Calculations on a vacant O site with 2 additional H near the a-SiO₂/a-InGaZnO₄ interface (model #2) (at a depth of 2.3 Å in amorphous InGaZnO₄ from interface 1) with HSE06 (remark: one site in one model; not checked against measurements) yield an E_bind(2 H) referenced to free atoms, positive for binding, q = +1 for both initial and final states of 5.19 eV.

Calculations on an O vacancy with added 2 H near the interface of amorphous Al2O3 on amorphous InGaZn4O7 (2.2 Å into the amorphous InGaZn4O7 from interface 1) with HSE06 (remark: one site in one model; a lower structure may be missing; the passivant doesn't stay bonded at the defect; includes a wider rearrangement of the stack; not checked against measurements) yield a −ΔE for the capture of 2 free H atoms, EF at the VBM of a-InGaZn₄O₇ of 9.46 eV and an energy released on binding 2 free H atoms, for EF at mid-gap of amorphous InGaZn₄O₇ of 6.98 eV.